Calculated properties

Within r2SCAN disordered spins, Ni₂MgO₃ (space group No. 71) (transition: Néel) is found to have a mean-field estimate of T_N from the spin-disordered state of 498 K.